First-principles data

InAlN₂ (indium aluminum nitride) [Cm, no. 8], under uniaxial strain of +3.6% in the [010] direction, other dimensions fixed | PBE+D3 | average electron effective mass: 0.16 m₀
CsPbClBr₂ [P4/mmm, no. 123] | PBEsol | average electron effective mass: 0.22 m₀
β-Li₂TiO₃ [C2/c, no. 15], (100) biaxial strain, ε∥ = +2%, ε⊥ = 0 | PBE (remark: doubtful) | average electron effective mass: 1.88 m₀
WMo₃Te₈ (tungsten molybdenum telluride) [Imm2, no. 44] | r2SCAN+rVV10 (remark: doubtful) | average electron effective mass: 0.48 m₀
M'-YTaO4 [P2/c] | PBEsol | average electron effective mass: 1.66 m₀
MgCd₃Zn₃Se₇ (magnesium cadmium zinc selenide) [R3m, no. 160] | LDA | average electron effective mass: 0.09 m₀
MgTiO₃ (magnesium titanium oxide) [C2/c, no. 15] | LDA+U (remark: doubtful) | average electron effective mass: 3.01 m₀
Ba2ZrTiO6 [P4mm], -2.4% biaxial strain in the (001) plane | PBE (remark: doubtful) | average electron effective mass: 0.71 m₀
In₄Se₃S [R3m, no. 160], biaxially strained by -1.6% in the (0001) plane | PBE+D3(BJ) | average electron effective mass: 0.09 m₀
BaSrZr2O6 [I-42m] | PBEsol | average electron effective mass: 0.69 m₀
Y₄AlN₅ (yttrium aluminum nitride) [C2/m, no. 12] | PBE | average electron effective mass: 0.24 m₀
monoclinic NiWO₄, (001) biaxial strain, ε∥ = +1.5%, ε⊥ = 0 | PW91 | average electron effective mass: 1.03 m₀
Pb₂TiSnO₆ (lead titanium tin oxide) [P4mm, no. 99], uniaxial strain ∥ [001]: -2.4% | PBE | average electron effective mass: 0.46 m₀
BaCl₂ (barium chloride) [Pnma, no. 62], biaxially strained by -1.5% in the (100) plane | PBEsol | average electron effective mass: 0.68 m₀
MgGe₃O₇ [C2, no. 5] | PBEsol | average electron effective mass: 0.30 m₀
GeSi₃O₈ [C2/m, no. 12], biaxially strained by +2% in the (100) plane | PBE | average electron effective mass: 0.40 m₀
calcite-type MnCO₃, biaxially strained by -1.5% in the (10-10) plane | r2SCAN | average electron effective mass: 1.31 m₀
In₄AlP₅ (indium aluminum phosphide) [Cm, no. 8], under uniaxial strain of -2.25% in the [010] direction, other dimensions fixed | PBEsol | average electron effective mass: 0.09 m₀
Mo2S3Se [P21/m], +0.5% uniaxial strain along [010] | PBE+D3(BJ) (remark: doubtful) | average electron effective mass: 0.86 m₀
ScGaAl₂S₆ (scandium gallium aluminum sulfide) [R3, no. 146] | PBE | average electron effective mass: 0.85 m₀
InAl5N6 [Cm], -1.5% uniaxial strain along [100], other dimensions held | PBEsol | average electron effective mass: 0.29 m₀
Li₂BiNbO₆ (lithium bismuth niobium oxide) [R-3, no. 148] | TPSS | average electron effective mass: 0.68 m₀
CsH2PO3Te [Cm] | PBEsol | average electron effective mass: 0.67 m₀
CdSnO₃ (cadmium tin oxide) [C2/m, no. 12], biaxially strained by -1.6% in the (100) plane | PBEsol | average electron effective mass: 0.18 m₀